We ran r2SCAN+rVV10 on the band of the bend of OH bonded to two Al (mixed with the Si-O stretch of O bonded to two Al and Si; the 2nd highest in wavenumber of 3 such; one mode per cell) at the reacting site before the step O-SiMe3* + AlMe3 → O-AlMe2* + SiMe4 (earlier: SiMe3(NMe2) binds at O-H and loses NMe2 as HNMe2) on hydroxylated α-Al2O3(0001), with 15.3 bridging OH per nm² (1.4 nm² cell) and found that its assigned motion's contribution to the vibrational band is 54 %.

When the band of the antisymmetric deformation of CH3 bonded to N (mixed with the umbrella of CH3 bonded to N; the 3rd highest in wavenumber of 3 such; one mode per cell) at the reacting site after the step SiMe3(NMe2) → SiMe3* + NMe2* on Ru(0001), with a quarter layer of O in hcp hollows (2×2) (1.0 nm² cell) is calculated with r2SCAN+rVV10 (remark: the product may have lower forms), the assigned motion's contribution to the vibrational band is 76 %.